Computed values

| formula | space group | case | method | remark | result |
|---|---|---|---|---|---|
| OSG network (SiCOH) of composition Si32C16O48H32 whose bridging units are 25% CH2 | - | reaction Si-C + HCl → Si-Cl + H-C of one molecule with one Si-C bond, single typical site: bond length 1.84 Å, Si under attack with 3 O and 1 C neighbors, departing C with 2 H and 2 Si neighbors and angles to the bond of 105°, 106° and 132° | r²SCAN+rVV10 | this method missed its lab check on reaction energies; the glass is a bond-switching model | reaction free energy ΔG (T = 25 °C, p = 1 bar for each gas) 1.08 eV; reaction free energy ΔG (T = 400 °C, p = 1 bar for each gas) 1.66 eV; reaction free energy ΔG (T = 900 °C, p = 1 bar for each gas) 2.42 eV |
| amorphous HfO2 with 6.7 OH per nm² | - | tetrakis(ethylmethylamido)hafnium adsorbed on a full inhibitor layer of (dimethylamino)trimethylsilane (bound by SiMe3(NMe2) + H* → SiC3H9* + C2H7N; 2.5 per nm²), less one molecule per cell,, 1.19 nm² cell | rev-vdW-DF2//r²SCAN+rVV10 | not checked against measurements; crowded by its periodic images; one patch of a glass that a learned potential made | molecular adsorption energy (negative if bound) -1.02 eV |
| NH3 adsorbed on bare Pd(111) | - | coverage 0.95 per nm², intact | rev-vdW-DF2 | - | closest bonding distance of adsorbate N to surface Pd 2.14 Å |
| Ni(CH2CHCH2)* → Ni(CH2CCH2)* + H* step on the Ni-terminated δ-Ni2Si(100) slab (axes b < a < c) | - | - | RPBE//rev-vdW-DF2 | the barrier may be too low, as DFT didn't follow the whole path | activation energy from the adsorbed reactant 1.07 eV |
| ordered Hf0.5Zr0.5O2 | Pc, monoclinic | oxygen divacancy (VO–VO), polar orthorhombic phase, Hf and Zr in alternate (001) planes, charge +1, spin 1/2, on the O site with 1 Hf and 2 Zr at a mean 2.11 Å and the O site with 2 Hf and 2 Zr at a mean 2.19 Å, about C1 symmetry, nucleus: Zr with 5 O at 2.03 to 2.29 Å, 3.93 Å from the atom with the most spin | PBEsol on HSE06 geometries | the isotropic part is numerically unsure by about 3 MHz; the isotropic part lacks core polarization | ⁹¹Zr isotropic hyperfine coupling constant -23.0 MHz |
| Nb at the Σ9 (114)[1-10] symmetric tilt grain boundary in bcc Mo | - | one solute atom per 0.84 nm² | DFT (PBEsol) | the same calculation in r2SCAN missed its lab check | ΔE_seg for the most stable segregation site, bulk Mo substitutional reference (negative = attractive) -0.51 eV |
| the gas-phase dissociation MoCl5(SMe2)⁻ → MoCl5⁻ + Me2S | - | - | ωB97M-V//ωB97X-D3(BJ) | not checked against measurements; far from the other functionals | dissociation energy D_0 0.57 eV |
| gaseous HfO⁺ | - | doublet, cation of: hafnium monoxide | ωB97X-D3(BJ) | - | Hirshfeld charge on Hf 1.35 e; Hirshfeld charge on O -0.35 e; net Hirshfeld spin population at the Hf site 0.99; net Hirshfeld spin population at the O site 0.01 |
| methylated amorphous SiO2 (a model of SiOCH), with 2.8 Si-CH3 and 1.4 OH per nm² | - | reaction [C4H10O3P]* + Ru(tmm)(CO)3 → [C4H10O3P]Ru(tmm)(CO)2* + CO (Ru(tmm)(CO)3 = tricarbonyl(trimethylenemethane)ruthenium) at a full inhibitor layer of butylphosphonic acid (bound by BuPO3H2 + OH* → PC4H10O3* + H2O; 0.7 per nm²), 1.45 nm² cell | rev-vdW-DF2//r²SCAN+rVV10 | not checked against measurements; an unconfirmed saddle; one patch of a glass that a learned potential made; the slab may have a lower form | ΔE_TS (vs. separated reactants) 1.32 eV; E_a from the adsorbed state 1.83 eV |
| IrAl | Pm-3m, cubic | antiphase boundary on (110), translation vector 1/2[1-11], after sliding laterally off the ideal structure, at a constant stress giving 3% elongation along the plane normal, with the work against it counted | DFT (r2SCAN) | rough | excess volume per unit fault area, ΔV/A 0.20 Å |
| BN | F-43m, cubic | vacancy-mediated phosphorus diffusion on the nitrogen sublattice, path: the lowest for long-range travel, charge +1 | DFT (r2SCAN) | a rival form or path lies close; not checked against measurements | migration barrier at a hydrostatic volumetric strain of -1.5% 7.363 eV; migration barrier at a hydrostatic volumetric strain of +1.5% 7.089 eV; migration energy at -2% biaxial strain in the (001) plane for the most favorable orientation 6.853 eV; migration energy at +2% biaxial strain in the (001) plane for the most favorable orientation 6.493 eV; E_m under [110] uniaxial stress at -1% strain (most favourable orientation) 7.199 eV; E_m under [110] uniaxial stress at +1% strain (most favourable orientation) 7.038 eV |
| CdTe | F-43m | extrinsic stacking fault on (111), repeated every 49 Å | HSE06 on r²SCAN geometries | - | computed bandgap of the fault-free crystal 1.512 eV |
| C | Fd-3m, cubic | nitrogen at an interstitial site (N_i), charge +1, atom: N with 3 C at 1.26 to 1.40 Å, part of the defect | PBEsol ΔSCF on r²SCAN geometries | such values missed their lab check; less sure, as charge may have moved towards the hole | N 1s core-level binding energy shift relative to substitutional N on the C site in charge state +1 -3.50 eV |
| clean (111) surface of copper | - | reaction EtSH → SEt* + H* (by S-H scission; EtSH = ethanethiol), in-plane cell area 0.88 nm² | r²SCAN+rVV10 | this method missed its lab check on barriers | E_a from the adsorbed state 0.38 eV; ΔE_TS (vs. separated reactants) -0.55 eV |
| 4H-SiC | P63mc | interstitial Au, net spin 1 μB at charge +2 and 0 μB at charge +1, in a metastable form at charge +1 | HSE06 + one-dimensional multiphonon theory | from an extrapolated curve; depends on where the coupling is taken; such values missed their lab check badly, and real capture can be far faster | direct non-radiative multiphonon capture cross-section for holes at 300 K, defect initially in charge state +1 1.3e-17 cm²; direct non-radiative multiphonon capture cross-section for holes at 150 K, defect initially in charge state +1 1.9e-18 cm²; direct non-radiative multiphonon capture cross-section for holes at 450 K, defect initially in charge state +1 3e-17 cm²; hole capture coefficient C_p at 300 K by direct multiphonon capture, initial charge state +1 1.2e-10 cm³/s; activation energy of the hole capture cross section near 300 K for charge state +1 0.06 eV |
| L12 Al3Sc Σ5 (210)[001] STGB containing Ta substituted for Sc | - | 0.89 at/nm² of solute | r²SCAN + Landauer transport | this method missed its lab check on pure metals' clean boundaries; may not be converged | additional specific resistance due to the solute 0.030 fΩ m²; RA 1.56 fΩ m²; average probability of electron reflection 47.4 %; Landauer conductance per unit area 0.3031 ×10¹⁵ S/m² |
| I4/mmm Pt2Si(112) with one adsorbed C atom per cell | - | surface unit cell of area 137 Å² | PBEsol + Boltzmann transport | the same calculation in r2SCAN missed its lab check on pure metals | diffuse scattering fraction 1 - p (0 for specular scattering) 0.826; thickness-normalized surface resistivity contribution, Δρ·t per surface, thick film, current-direction average 24.94 μΩ cm nm; surface-scattering contribution to the resistivity–thickness product per surface, thick-film limit, current along [11-1] 20.55 μΩ cm nm; surface-scattering contribution to the resistivity–thickness product per surface, thick-film limit, current along [1-10] 29.31 μΩ cm nm; σ_d (diffuse scattering, per defect) 6.3 Å²; increase in ρt over the clean surface, normalized to 1 defect per nm² 1.90 μΩ cm nm |
| atomic zinc adsorbed on iridium (111) with zinc preadsorbed at 15.5 atoms/nm² | - | slab cell with a surface area of 1.03 nm² | RPBE//rev-vdW-DF2 | the same calculation in rev-vdW-DF2 missed its lab check on clean surfaces | binding energy to the surface (negative if bound) -0.01 eV; ΔΔE_ads vs. clean surface (positive = weaker binding) 1.25 eV |
| amorphous Si3N4, surface groups: 4.3 NH2/nm² + 4.3 NH/nm² | - | reaction N-H* + WF6 → N-WF5* + HF at a full inhibitor layer of acetylacetone (enol) (bound by Hacac + NH2* → C5H7O2* + NH3; 3.4 per nm²), less one molecule per cell,, in-plane cell area 1.16 nm² | HSE06-D3(BJ)//r²SCAN+rVV10 | not checked against measurements; its edge-sharing tetrahedra may be unusually reactive; one patch of a glass that a learned potential made; the slab has a lower form | reaction energy to the adsorbed products, relative to the separated reactants 0.97 eV; reaction energy including product desorption, relative to the separated reactants 1.14 eV |
| clean α-Al2O3(0001) surface | - | C atom (bonded to 3 H and Al, and to Al of the surface; one of 2 alike) of intact adsorbed AlMe2Cl, θ = 0.73 nm⁻² | r²SCAN+rVV10 | - | shortest C–H bond 1.09 Å; d_max(C–H) 1.11 Å; C–Al bond length 2.22 Å; adsorbate–substrate bond distance d(C–Al) 2.11 Å; height h above the top non-H atom of the adsorbate-free slab 2.3 Å |
| substrate-free ZrO2 film 8 cation layers thick, cut parallel to the (112) plane of the tetragonal P42/nmc crystal | - | indexed with a = 3.6 Å, b = 3.6 Å, c = 5.2 Å, (2×1) surface cell, unpassivated | r²SCAN+rVV10 | not checked against measurements; it may have no barrier to the lower form; only metastable | ECN of cation layer 1 from each surface, averaged over the two sides 5.2; ECN of cation layer 2 from each surface, averaged over the two sides 6.0; ECN of cation layer 3 from each surface, averaged over the two sides 6.7; ECN of cation layer 4 from each surface, averaged over the two sides 6.5 |
| OH-covered Cu2O(100) (5.6 bridging OH per nm²), a model for native Cu oxide | - | reaction [C5H7O2]* + Ru(tmm)(CO)3 → [C5H7O2]Ru(tmm)(CO)2* + CO (Ru(tmm)(CO)3 = tricarbonyl(trimethylenemethane)ruthenium) at a full inhibitor layer of acetylacetone (enol) (bound by Hacac + OH* → C5H7O2* + H2O; 2.8 per nm²), less one molecule per cell,, supercell area 1.43 nm², p_gas = 10 Pa | transition-state theory on HSE06-D3(BJ)//r²SCAN+rVV10 | not checked against measurements; an unconfirmed saddle; the separated products may be too high; with estimated vibrations | log10(r_net / s⁻¹) per site at 150 °C, competing reactions neglected -21.9; log10(r_net / s⁻¹) per site at 250 °C, competing reactions neglected -18.0; log10(r_net / s⁻¹) per site at 350 °C, competing reactions neglected -15.3 |
| hydrogen interstitial close to the amorphous Al2O3/amorphous SiO2 interface | - | within amorphous Al2O3, 4.9 Å off interface 2, attached to 1 O in charge state q = +1, to 2 Al in charge state q = -1 | hybrid DFT (HSE06) | one site in one model; a metastable level; the H stays a proton, with its electrons on the stack's own atoms; this method missed its lab check; includes rebonding | Franck–Condon (vertical) transition level from charge 0 to +1, above E_v of a-Al2O3 2.68 eV; ionic relaxation energy in charge state +1 after a vertical transition from charge state 0 2.64 eV; ΔQ (+1/0) 10.9 amu^½ Å |
| one Sc atom on free-standing graphene with a Stone-Wales defect | - | - | HSE06+rVV10 on r²SCAN+rVV10 geometries | not checked against measurements | through-sheet diffusion barrier from where the atom lands 4.81 eV |